{"compound": "Hf0.5Zr0.5O2:Ge (Pca2₁, Ge on 6.25% of cation sites)", "system": "film orientation (001), biaxial strain -3%, one Hf15Zr15Ge2O64 SQS, switching path: uniform, polar ↔ spacer layer swap", "method": "r²SCAN", "remark": "the same calculation in r2SCAN+rVV10 missed its lab check; real films switch at far lower fields", "intrinsic coercive field from max. dE/dP along the path, forward switching [MV/cm]": 13.3, "intrinsic switching field from the maximum slope of the energy path, backward [MV/cm]": 12.9}
{"compound": "charge-compensated La/Gd co-doped polar orthorhombic HfO2 (Pca2_1) with La on 3.12% and Gd on 3.12% of cation sites and vacancies on 1.56% of O sites", "system": "stress-free, one SQS (Hf30LaGdO63), homogeneous switching, polar layers become spacers and spacers become polar", "method": "GGA-PBEsol", "remark": "the same calculation in r2SCAN+rVV10 missed its lab check; another path to the same state is lower; real films switch at far lower fields", "intrinsic coercive field from max. dE/dP along the path, forward switching [MV/cm]": 16.1, "intrinsic switching field from the maximum slope of the energy path, backward [MV/cm]": 13.9}
{"compound": "Pca21-phase HfO2 with Si on 6.25% of cation sites, the Si dopants taking adjacent cation planes normal to the polar phase's c axis in succession", "system": "Hf30Si2O64 cell at zero stress, coherent polarization reversal via the tetragonal structure", "method": "r2SCAN+rVV10", "remark": "this method missed its lab check; the tetragonal structure is distorted; real films switch at far lower fields", "intrinsic coercive field from max. dE/dP along the path, forward switching [MV/cm]": 11.8, "intrinsic switching field from the maximum slope of the energy path, backward [MV/cm]": 11.2}
{"compound": "polar orthorhombic (Pca21) ZrO2 with Gd on 6.25% of the cation sites and compensating vacancies on 1.56% of the O sites", "system": "(111) film at +2% biaxial strain, one quasi-random Zr30Gd2O63 cell, uniform polarization reversal with the polar and spacer layers swapping roles", "method": "GGA-PBEsol", "remark": "the same calculation in r2SCAN+rVV10 missed its lab check; real films switch at far lower fields", "intrinsic coercive field from max. dE/dP along the path, forward switching [MV/cm]": 3.1, "intrinsic switching field from the maximum slope of the energy path, backward [MV/cm]": 4.1}
{"compound": "cation-codoped polar orthorhombic Hf0.5Zr0.5O2 containing Lu (12.5% of cation sites) and Ta (12.5% of cation sites)", "system": "unstressed, one Hf12Zr12Lu4Ta4O64 SQS, uniform polarization inversion, polar → tetragonal → reversed polar", "method": "GGA-PBEsol", "remark": "the same calculation in r2SCAN+rVV10 missed its lab check; real films switch at far lower fields", "intrinsic coercive field from max. dE/dP along the path, forward switching [MV/cm]": 13.4, "intrinsic switching field from the maximum slope of the energy path, backward [MV/cm]": 14.0}
{"compound": "polar orthorhombic (Pca21) Hf0.5Zr0.5O2 with Gd on 6.25% of the cation sites and compensating vacancies on 1.56% of the O sites", "system": "(001) film at 0% biaxial strain, one quasi-random Hf15Zr15Gd2O63 cell, uniform polarization reversal with the polar and spacer layers swapping roles", "method": "r2SCAN+rVV10", "remark": "this method missed its lab check; real films switch at far lower fields", "intrinsic coercive field from max. dE/dP along the path, forward switching [MV/cm]": 10.9, "intrinsic switching field from the maximum slope of the energy path, backward [MV/cm]": 7.2}
{"compound": "cation-codoped polar orthorhombic HfO2 containing La (6.25% of cation sites) and W (3.12% of cation sites)", "system": "stress-free, one SQS (Hf29La2WO64), homogeneous switching, polar layers become spacers and spacers become polar", "method": "GGA-PBEsol", "remark": "the same calculation in r2SCAN+rVV10 missed its lab check; another path to the same state is lower; real films switch at far lower fields", "intrinsic coercive field from max. dE/dP along the path, forward switching [MV/cm]": 11.2, "intrinsic switching field from the maximum slope of the energy path, backward [MV/cm]": 12.3}
{"compound": "polar o-ZrO2 with 3.12% of the cations replaced by Mg and 1.56% of the O sites left vacant as compensation", "system": "(001) film, -3% biaxial strain, Zr31MgO63 SQS cell, homogeneous polarization switching via the tetragonal phase", "method": "r2SCAN+rVV10", "remark": "this method missed its lab check; real films switch at far lower fields", "intrinsic coercive field from max. dE/dP along the path, forward switching [MV/cm]": 9.2, "intrinsic switching field from the maximum slope of the energy path, backward [MV/cm]": 8.5}
{"compound": "Hf0.5Zr0.5O2:Ce (Pca2₁, Ce on 6.25% of cation sites)", "system": "film orientation (111), biaxial strain -3%, one Hf15Zr15Ce2O64 SQS, switching path: uniform, via Pbcm, oxygen through the cation planes", "method": "r²SCAN", "remark": "the same calculation in r2SCAN+rVV10 missed its lab check; real films switch at far lower fields", "intrinsic coercive field from max. dE/dP along the path, forward switching [MV/cm]": 16.2, "intrinsic switching field from the maximum slope of the energy path, backward [MV/cm]": 15.0}
{"compound": "cation-codoped polar orthorhombic Hf0.5Zr0.5O2 containing Sc (12.5% of cation sites) and Nb (12.5% of cation sites)", "system": "no applied stress, one quasirandom Hf12Zr12Sc4Nb4O64 supercell, single-domain homogeneous reversal, Pbcm-mediated, O crossing from one side of the cation planes to the other", "method": "r²SCAN", "remark": "the same calculation in r2SCAN+rVV10 missed its lab check; real films switch at far lower fields", "intrinsic coercive field from max. dE/dP along the path, forward switching [MV/cm]": 16.6, "intrinsic switching field from the maximum slope of the energy path, backward [MV/cm]": 16.0}
{"compound": "ZrO2:Ce (Pca2₁, Ce on 6.25% of cation sites)", "system": "film orientation (111), biaxial strain 0%, one Zr30Ce2O64 SQS, switching path: uniform, via Pbcm, oxygen through the cation planes", "method": "r2SCAN+rVV10", "remark": "this method missed its lab check; real films switch at far lower fields", "intrinsic coercive field from max. dE/dP along the path, forward switching [MV/cm]": 13.5, "intrinsic switching field from the maximum slope of the energy path, backward [MV/cm]": 13.5}
{"compound": "polar o-Hf0.5Zr0.5O2 with 6.25% of the cations replaced by Ga and 1.56% of the O sites left vacant as compensation", "system": "film orientation (111), biaxial strain 0%, one Hf15Zr15Ga2O63 SQS, switching path: uniform, via Pbcm, oxygen through the cation planes", "method": "r2SCAN+rVV10", "remark": "this method missed its lab check; real films switch at far lower fields", "intrinsic coercive field from max. dE/dP along the path, forward switching [MV/cm]": 16.2, "intrinsic switching field from the maximum slope of the energy path, backward [MV/cm]": 15.4}
{"compound": "wurtzite AlN with Lu on 8.33% of the cation sites", "system": "(0001) film at -1% biaxial strain, one quasi-random Al44Lu4N48 cell, uniform polarization reversal through the layered hexagonal structure", "method": "GGA-PBEsol", "remark": "the same calculation in r2SCAN+rVV10 missed its lab check; real films switch at far lower fields", "intrinsic coercive field from max. dE/dP along the path, forward switching [MV/cm]": 36.2, "intrinsic switching field from the maximum slope of the energy path, backward [MV/cm]": 36.2}
{"compound": "wurtzite ZnO with 16.7% Li and 16.7% B on the cation sublattice", "system": "cell relaxed to zero stress, single Zn32Li8B8O48 SQS, all units switched together via the layered hexagonal phase", "method": "GGA-PBEsol", "remark": "the same calculation in r2SCAN+rVV10 missed its lab check; real films switch at far lower fields", "intrinsic coercive field from max. dE/dP along the path, forward switching [MV/cm]": 20.8, "intrinsic switching field from the maximum slope of the energy path, backward [MV/cm]": 28.5}
{"compound": "cation-codoped polar orthorhombic HfO2 containing In (6.25% of cation sites) and Nb (6.25% of cation sites)", "system": "stress-free, one SQS (Hf28In2Nb2O64), homogeneous switching, polar layers become spacers and spacers become polar", "method": "DFT-LDA", "remark": "the same calculation in r2SCAN+rVV10 missed its lab check; real films switch at far lower fields", "intrinsic coercive field from max. dE/dP along the path, forward switching [MV/cm]": 18.9, "intrinsic switching field from the maximum slope of the energy path, backward [MV/cm]": 19.2}
{"compound": "cation-codoped polar orthorhombic HfO2 containing Gd (12.5% of cation sites) and Nb (12.5% of cation sites)", "system": "no applied stress, one quasirandom Hf24Gd4Nb4O64 supercell, single-domain homogeneous reversal, Pbcm-mediated, O crossing from one side of the cation planes to the other", "method": "r2SCAN+rVV10", "remark": "this method missed its lab check; real films switch at far lower fields", "intrinsic coercive field from max. dE/dP along the path, forward switching [MV/cm]": 15.5, "intrinsic switching field from the maximum slope of the energy path, backward [MV/cm]": 15.8}
{"compound": "ZrO2:Ti (Pca2₁, Ti on 6.25% of cation sites)", "system": "film orientation (001), biaxial strain -1%, one Zr30Ti2O64 SQS, switching path: uniform, via Pbcm, oxygen through the cation planes", "method": "GGA-PBEsol", "remark": "the same calculation in r2SCAN+rVV10 missed its lab check; real films switch at far lower fields", "intrinsic coercive field from max. dE/dP along the path, forward switching [MV/cm]": 13.6, "intrinsic switching field from the maximum slope of the energy path, backward [MV/cm]": 13.6}
{"compound": "wz-AlN with a cation-site Y concentration of 8.33%", "system": "cell relaxed to zero stress, single Al44Y4N48 SQS, all units switched together via the layered hexagonal phase", "method": "GGA-PBEsol", "remark": "the same calculation in r2SCAN+rVV10 missed its lab check; real films switch at far lower fields", "intrinsic coercive field from max. dE/dP along the path, forward switching [MV/cm]": 24.4, "intrinsic switching field from the maximum slope of the energy path, backward [MV/cm]": 24.3}
{"compound": "HfO2:Ce (Pca2₁, Ce on 37.5% of cation sites)", "system": "no applied stress, one quasirandom Hf20Ce12O64 supercell, single-domain homogeneous reversal, Pbcm-mediated, O crossing from one side of the cation planes to the other", "method": "r²SCAN", "remark": "the same calculation in r2SCAN+rVV10 missed its lab check; the polar phase is strongly distorted; real films switch at far lower fields", "intrinsic coercive field from max. dE/dP along the path, forward switching [MV/cm]": 13.5, "intrinsic switching field from the maximum slope of the energy path, backward [MV/cm]": 14.5}
{"compound": "hexagonal wurtzite AlN containing indium on 25% of cation sites, arranged as whole columns along [0001]", "system": "no applied stress, Al36In12N48 supercell, polarization reversed uniformly by way of the layered hexagonal phase", "method": "GGA-PBEsol", "remark": "the same calculation in r2SCAN+rVV10 missed its lab check; real films switch at far lower fields", "intrinsic coercive field from max. dE/dP along the path, forward switching [MV/cm]": 35.9, "intrinsic switching field from the maximum slope of the energy path, backward [MV/cm]": 36.0}
{"compound": "ZrO2:Ge (Pca2₁, Ge on 6.25% of cation sites)", "system": "film orientation (111), biaxial strain -2%, one Zr30Ge2O64 SQS, switching path: uniform, via Pbcm, oxygen through the cation planes", "method": "DFT-LDA", "remark": "the same calculation in r2SCAN+rVV10 missed its lab check; real films switch at far lower fields", "intrinsic coercive field from max. dE/dP along the path, forward switching [MV/cm]": 14.6, "intrinsic switching field from the maximum slope of the energy path, backward [MV/cm]": 14.3}
{"compound": "w-Al0.75Sc0.25N with Ca at 12.5% of the metal sites and charge-balancing vacancies at 4.17% of the N sites", "system": "cell relaxed to zero stress, single Al30Sc12Ca6N46 SQS, all units switched together via the layered hexagonal phase", "method": "r2SCAN+rVV10", "remark": "this method missed its lab check; includes an atom's hop to another site; real films switch at far lower fields", "intrinsic coercive field from max. dE/dP along the path, forward switching [MV/cm]": 15.4, "intrinsic switching field from the maximum slope of the energy path, backward [MV/cm]": 11.9}
{"compound": "ZrO2 in the polar orthorhombic Pca2_1 structure doped with Ge at 3.12% of cation sites and containing uncompensated O vacancies at 3.12% of O sites", "system": "no applied stress, one quasirandom Zr31GeO62 supercell, single-domain homogeneous reversal, Pbcm-mediated, O crossing from one side of the cation planes to the other", "method": "r2SCAN+rVV10", "remark": "this method missed its lab check; real films switch at far lower fields", "intrinsic coercive field from max. dE/dP along the path, forward switching [MV/cm]": 11.5, "intrinsic switching field from the maximum slope of the energy path, backward [MV/cm]": 11.3}
{"compound": "charge-compensated Gd/Si co-doped polar orthorhombic Hf0.5Zr0.5O2 (Pca2_1) with Gd on 6.25% and Si on 3.12% of cation sites and vacancies on 1.56% of O sites", "system": "unstressed, one Zr15Hf14Gd2SiO63 SQS, uniform polarization inversion, polar → tetragonal → reversed polar", "method": "r2SCAN+rVV10", "remark": "this method missed its lab check; real films switch at far lower fields", "intrinsic coercive field from max. dE/dP along the path, forward switching [MV/cm]": 8.3, "intrinsic switching field from the maximum slope of the energy path, backward [MV/cm]": 5.1}